Computed values

| formula | space group | functional | result |
|---|---|---|---|
| Ba1 Bi1 C2 O6 | #15 | r²SCAN | real part of the dielectric function at 633 nm 1.9; Im(ε) at 633 nm 0.08 |
| vanadium tin antimonide (V12Sn3Sb) | #47 | r²SCAN | shortest V–V bond length 2.45 Å; first-neighbor distance r(V–Sb) 2.76 Å; first-neighbor distance r(V–Sn) 2.78 Å |
| Mg4PdZn3 intermetallic | #123 | r²SCAN | real part of the dielectric function at 633 nm -28; Im(ε) at 633 nm 15 |
| palladium rhodium sulfide (Pd2RhS2) | #72 | HSE06 | calculated energy band gap 0.00 eV |
| NdGa | Cmcm | r²SCAN | intensity reflection coefficient at 450 nm 43 %; intensity reflection coefficient at 550 nm 42 %; intensity reflection coefficient at 633 nm 43 %; intensity reflection coefficient at 650 nm 43 % |
| Cl8 Cs1 Ge2 Y1 | #2 | r2SCAN+rVV10 | EFG tensor eigenvalue V_zz for Ge -16.6 ×10²¹ V/m²; η of the EFG at Ge 0.16; size of the Ge NMR quadrupolar coupling C_Q 78.5 MHz; highest ν_NQR(Ge) 13.1 MHz |
| C12H18MoS6 | #2 | r2SCAN+rVV10 shifted to the HSE06 gap | calculated offset of the absorption onset above the band gap 0.04 eV; direct optical absorption onset E_onset at 10 μm⁻¹ 2.02 eV; theoretical maximum power conversion efficiency of a 0.5 μm thick solar cell from direct absorption 27.5 % |
| titanium iridium germanide (Ti6IrGe2) | #189 | r²SCAN | mean net atomic charge of Ti from Bader analysis 1.09 e; mean net atomic charge of Ir from Bader analysis -2.73 e; mean net atomic charge of Ge from Bader analysis -1.91 e |